At the GAM level, AlKS2 (P-4m2, tetragonal) (remark: doubtful: the cell is unstable against strain in DFT) shows an elastic constant C11 of 85.99 GPa, an elastic constant C12 of 3.96 GPa, an elastic constant C13 of 25.02 GPa, an elastic constant C33 of 86.51 GPa and an elastic constant C44 of -16.76 GPa. According to MACE-MPA-0+D3(BJ) (machine-learned potential), scheelite lutetium niobate (I41/a, tetragonal) (remark: doubtful: the cell is unstable against strain in DFT) has an elastic constant C11 of 280.3 GPa, an elastic constant C12 of 124.6 GPa, an elastic constant C13 of 67.13 GPa, an elastic constant C33 of 215.6 GPa and an elastic constant C44 of 34.56 GPa. According to PET-OMAD-S (machine-learned potential), Ba2AuSi (R3m) has an elastic constant C11 of 55.27 GPa, an elastic constant C12 of 5.56 GPa, an elastic constant C13 of 0.41 GPa, an elastic constant C33 of -0.11 GPa and an elastic constant C44 of -0.04 GPa. According to PET-OMat-S (machine-learned potential), AgNbNiTa (P4mm, tetragonal) has an elastic constant C11 of 166.9 GPa, an elastic constant C12 of 193.8 GPa, an elastic constant C13 of 128.9 GPa, an elastic constant C33 of 187.1 GPa and an elastic constant C44 of 64.58 GPa. At the EAM (force field) level, Al5TaTi2 (I4/mmm, tetragonal) shows an elastic constant C11 of 102.5 GPa, an elastic constant C12 of 108.9 GPa, an elastic constant C13 of 82.06 GPa, an elastic constant C33 of 89.43 GPa and an elastic constant C44 of 31.86 GPa. At the DFT-PBEsol level, In (Pm-3n) (remark: doubtful: the k-mesh, or the interpolation on it, may be too coarse) shows an elastic constant C11 of 64.62 GPa, an elastic constant C12 of 37.06 GPa and an elastic constant C44 of -9.51 GPa. According to DFT-PBEsol, Al2CuZr2 (P4/mbm, tetragonal) (remark: doubtful: the cell is unstable against strain in DFT) has an elastic constant C11 of -19.88 GPa, an elastic constant C12 of 289.0 GPa, an elastic constant C13 of 81.55 GPa, an elastic constant C33 of 185.9 GPa and an elastic constant C44 of 106.0 GPa. According to PET-OMAD-S (machine-learned potential), GeTaW (P4/nmm, tetragonal) (remark: doubtful: the cell is unstable against strain in DFT) has an elastic constant C11 of 221.0 GPa, an elastic constant C12 of 274.9 GPa, an elastic constant C13 of 125.0 GPa, an elastic constant C33 of 428.8 GPa and an elastic constant C44 of 23.00 GPa. According to DFT-PBEsol, AlCuTi2 (P4/mmm, tetragonal) (remark: doubtful: the cell is unstable against strain in DFT) has an elastic constant C11 of 164.1 GPa, an elastic constant C12 of 99.20 GPa, an elastic constant C13 of 114.6 GPa, an elastic constant C33 of 179.4 GPa and an elastic constant C44 of 101.0 GPa. According to SG4, Na2PS4Tl (I-42m, tetragonal) has an elastic constant C11 of 50.11 GPa, an elastic constant C12 of 17.61 GPa, an elastic constant C13 of 15.51 GPa, an elastic constant C33 of 32.84 GPa and an elastic constant C44 of 4.20 GPa. At the MACE-MPA-0 (machine-learned potential) level, O2Sb2Se (I4/mmm, tetragonal) shows an elastic constant C11 of 134.4 GPa, an elastic constant C12 of 86.78 GPa, an elastic constant C13 of 43.64 GPa, an elastic constant C33 of 126.9 GPa and an elastic constant C44 of -19.29 GPa. According to DFT-PBEsol, LaScCu2O2Te2 (P4mm) (remark: doubtful: the cell is unstable against strain in DFT) has an elastic constant C11 of 157.1 GPa, an elastic constant C12 of 47.83 GPa, an elastic constant C13 of 56.43 GPa, an elastic constant C33 of 103.0 GPa and an elastic constant C44 of -8.09 GPa. According to SevenNet-l3i5 (machine-learned potential), PtNiAl2 (I-4m2) has an elastic constant C11 of 197.3 GPa, an elastic constant C12 of 209.0 GPa, an elastic constant C13 of 121.3 GPa, an elastic constant C33 of 225.6 GPa and an elastic constant C44 of -14.28 GPa. At the DFT-PBEsol level, Ir2PbSc (Fm-3m, cubic) (remark: doubtful: the cell is unstable against strain in DFT) shows an elastic constant C11 of -38.64 GPa, an elastic constant C12 of 283.8 GPa and an elastic constant C44 of 76.22 GPa. At the PET-OMAD-S (machine-learned potential) level, As2CSr (R-3m, rhombohedral) shows an elastic constant C11 of 29.94 GPa, an elastic constant C12 of 24.74 GPa, an elastic constant C13 of 23.90 GPa, an elastic constant C33 of 42.93 GPa and an elastic constant C44 of -0.78 GPa. At the DFT-HSE06 level, MgNbSb (P4/nmm, tetragonal) (remark: doubtful: the cell is unstable against strain in DFT) shows an elastic constant C11 of 103.6 GPa, an elastic constant C12 of 122.7 GPa, an elastic constant C13 of 46.74 GPa, an elastic constant C33 of 186.7 GPa and an elastic constant C44 of 39.20 GPa.